[r2SCAN meta-GGA] Li2Ga in P6/mmm, hexagonal, elements: metals: energy of the cheapest swap of two unlike atoms = 0.50 eV
[r2SCAN meta-GGA] Sc2FeCo5Si2 in P4/mbm, tetragonal, elements: metals: energy of the cheapest swap of two unlike atoms = 0.89 eV
[r2SCAN meta-GGA] RbCu2VSe2S2 in Ama2, orthorhombic, elements: metals (remark: another defect is cheaper): energy of the cheapest swap of two unlike atoms = 2.30 eV
[r2SCAN meta-GGA] CsCu2PaSe4 in C2/m, monoclinic, elements: metals (remark: another defect is cheaper): energy of the cheapest swap of two unlike atoms = 2.62 eV